1. trigonal Sn4Te5 (space group P-3m1, No. 164), (0001) facet, top layer Te, then Sn: r2SCAN+rVV10 work of cleavage 21.3 meV Å⁻², isotropic surface stress f (tensile positive) 0.3 N/m
2. monoclinic K2Co(HPO3)2·2H2O (space group C2/m, No. 12), (001) facet, top layer H, then O: r2SCAN+U magnetic moment within the atomic spheres of the uppermost Co atoms 2.64 μB
3. orthorhombic BaO3 (space group Aea2, No. 41), (011) facet, top layer half a plane of Ba, then half a plane of O and O, from the bulk band edges: HSE06 E_vac − E_VBM 4.24 eV
4. TmCuAs2 (space group P4/nmm): r2SCAN formation enthalpy -0.91 eV atom⁻¹
5. CuPdRhS4 (space group Imma), (101) surface, ending in Rh over Cu and, on the other side, ending in Cu over 3 S: r2SCAN mean specific surface energy 0.98 J m⁻², tensile surface stress averaged over both faces and all in-plane directions 0.0 N/m
6. orthorhombic NbPt2 (space group Immm, No. 71), (110) facet, top layer NbPt2, then NbPt2: r2SCAN isotropic surface stress f (tensile positive) 4.0 N/m
7. In4Sn3O12 (space group P1), Mg on In's site, site 1a at 0.53 0.29 0.18: DD-RSH-CAM (0/−1) thermodynamic transition level above the valence band edge 2.04 eV, (0/−1) thermodynamic transition level below the conduction band edge 1.72 eV
8. tetragonal ErPO4, small hole polaron: r2SCAN EST 0.52 eV, energy level above the valence band maximum 1.64 eV, lattice distortion energy 1.12 eV